First-principles data

When C on O's site next to Zn on Al's site in alpha-Al2O3 (space group R-3c) (charge -1, spin 1, about C1 symmetry, nucleus: Al with 5 O at 1.86 to 1.99 Å and 1 C at 1.94 Å, 1.94 Å from the atom with the most spin) is calculated with r2SCAN on HSE06 geometries, the quadrupole coupling eQVzz/h of ²⁷Al is -9.28 MHz and the net spin on the atom (in its Voronoi cell) is 0.048 electrons.

We ran r2SCAN on HSE06 geometries on a substitutional S impurity at the N site neighboring an Al monovacancy in 2H-aluminum nitride (charge +1, spin 3/2, about Cs symmetry, nucleus: Al with 4 N at 1.88 to 1.89 Å, 1.88 Å from the atom with the most spin, mean of 2 alike, the higher in isotropic coupling's size of 2 such) (remark: the ground state is unsure) and found that its quadrupole coupling eQVzz/h of ²⁷Al is -2.65 MHz and its net spin on the atom (in its Voronoi cell) is -0.003 electrons.